DFT results

formula, symmetry, system, method, Br–Al nearest-neighbour bond length for charge +2 [Å], "Br off-site displacement, q = +2 [Å]", Br–Al nearest-neighbour bond length for charge +1 [Å], "Br off-site displacement, q = +1 [Å]", Br–Al nearest-neighbour bond length for charge 0 [Å], "Br off-site displacement, q = 0 [Å]"
CuAu-ordered GaAlAs2, P-4m2, "Br on As's site, an ordered alloy", DFT-r2SCAN, 2.64, 0.07, 2.57, 0.11, 2.55, 0.12